Simulation summary

[GGA-PBEsol] CaF₂ (calcium fluoride) [I4/mmm], neutral hydrogen interstitial defect, (001) biaxial strain ε = +1.5%, 24-atom cell, Ca-rich limit: formation energy = 2.5 eV
[PBE+D3(BJ)] TiPd2Te4Se2 [P3m1]: lattice constant a = 3.848 Å, lattice constant c = 16.14 Å
[PW91] ordered Sn₀.₅Ge₀.₅S₀.₅Te₀.₅ [R3m], antimony substitutional on tellurium, 1 out of 7: calculated widest gap near the Fermi level = 0.313 eV, calculated gap between filled and empty levels = 0.000 eV
[GGA-PBE] Pb₃SSe₂(112̄0) surface [P3̄m1], 6.5 Å slab: calculated band gap = 0.0 eV
[r²SCAN] NiCoO₂ (nickel cobalt oxide) [R3̄m] (remark: doubtful): density of states within about 0.2 eV of the Fermi level = 0.201 states/eV per atom
[r²SCAN] CoNiCu intermetallic [Imm2], (010)-oriented surface, 9.0 Å slab: calculated band gap = 0.0 eV
[GGA-PBE] CdZnO2 [P3m1], Cu substituting for Cd (site 1 of 3), 1 in 9 (remark: doubtful: the moment doesn't fit the electron count, so bands are partly filled on this k-mesh): calculated gap between filled and empty levels = 0.000 eV
[SevenNet-l3i5 (machine-learned potential)] ordered GaSb₀.₇₅P₀.₂₅ [P4̄3m], lead substitutional on gallium, 1 out of 16: substitution energy = 0.6 eV
[GGA-PBEsol] Ta₂NbN₃ (tantalum niobium nitride) [P6̄2c], neutral oxygen interstitial defect, supercell of 36 atoms: density of states within about 0.4 eV of the Fermi level = 0.108 states/eV per atom
[r²SCAN+D3(BJ)] ordered SnS₁.₅Se₀.₅ [Cm], sheet, 1 monolayer (remark: doubtful): ionization energy = 6.6 eV
[PET-MAD-S 1.6 (machine-learned potential)] MoSiC₂ [P6₃mc]: elastic constant C44 = 72.73 GPa
[revPBE] high-temperature clinoenstatite (MgSiO3) [C2/c], (001) surface, 5.0 Å film: electron affinity = 2.4 eV
[GGA-PBEsol] AlN, (110) film, about 11 Å thick, with B for the outermost Al: mean distance to the nearest neighbour = 1.742 Å, height between the outermost atoms = 8.686 Å, distance from a replaced site to the nearest atom of the rest of the film = 1.486 Å
[PBE+D3] InGaZnO₄ (indium gallium zinc oxide) [Imma], neutral indium-on-gallium antisite defect, supercell size: 28 atoms, reference: pure elements (remark: doubtful: it includes the strain energy of another functional's geometry): formation energy = 1.3 eV
[r²SCAN] PdNiSi₂ (palladium nickel silicide) [Pmc2₁], (010)-oriented surface, 11.9 Å slab: surface energy = 1.9 J/m²
[GGA-PBEsol] Sr3As4 [Fdd2], (010) surface, 4.4 Å film: surface energy = 0.6 J/m²
[GGA-PBEsol] B2 FeCo(110) surface, 4.0 Å slab: magnetic moment = 2.2 μB per atom
[LDA] ordered Cd₀.₂Hg₀.₄Zn₀.₄Te(010) surface [Cm], 4.4 Å slab: ionization energy = 5.3 eV
[GGA-PBE] HfNb₃C₄ (hafnium niobium carbide) [R3̄m], yttrium substitutional on hafnium, 1 out of 4: substitution energy = 1.6 eV
[GGA-PBE] ScAlTa₂O₈ (scandium aluminum tantalum oxide) [Imm2], nitrogen substitutional on oxygen (site 1 of 4), 1 out of 24: net spin moment of the cell = 1 μB, largest spin moment on one atom = 0.443 μB
[PBE+D3(BJ)] SnPt2Se6 [C2/m]: mean spacing of the layers = 5.137 Å
[EAM (force field)] Co₄Pt₃Cu₅ intermetallic [Pmm2]: bulk modulus = 162 GPa
[GGA-PBEsol] CuAlO₂ (copper aluminum oxide) [Pna2₁], (100)-oriented surface, 7.8 Å slab: electron affinity = 4.0 eV
[PBE+D3(BJ)] MoW₂S₄Se₂ [P3m1], neutral molybdenum-on-tungsten antisite defect (site 1 of 2), supercell of 36 atoms: mean outward shift of the defect site's first shell of neighbours = -0.003 Å, largest shift of a host atom = 0.007 Å